DFT results

According to rVV10, monoclinic ZrSeS (P2/m) has a volume of 24.6 Å³/atom. At the LDA level, cubic IrCaKH$_6$ (F$\bar{4}$3m) shows a volume of 11.1 Å³/atom. At the WC level, trigonal CdMgSSe (P3m1) (under 1.5 GPa) shows a volume of 24.8 Å³/atom. At the CAM-B3LYP level, rhombohedral ScLuB$_2$O$_6$ (R$\bar{3}$) (-0.5% uniaxial strain parallel to [0001]) shows a volume of 10.7 Å³/atom. According to LDA, Mg3AsClI2 (Pm) has a volume of 31.0 Å³/atom. According to BEEF-vdW, TaRuZnNi (Pmmm) has a volume of 14.2 Å³/atom. According to r²SCAN+D3(BJ), trigonal HfVS$_3$Se (P3m1) has a volume of 20.8 Å³/atom. According to LDA, monoclinic tin oxalate (C2/c) has a volume of 12.6 Å³/atom.